Simulation summary

r2SCAN run on CuBS2 [I-42d] finished: electric field gradient (EFG) V_zz at copper nuclei = 3.34 ×10²¹ V/m², EFG asymmetry parameter η at the Cu site = 0.00, Cu quadrupolar coupling constant C_Q (absolute value) = 17.8 MHz, frequency of the uppermost Cu NQR line = 8.88 MHz, electric field gradient (EFG) V_zz at boron nuclei = 0.014 ×10²¹ V/m², EFG asymmetry parameter η at the B site = 0.00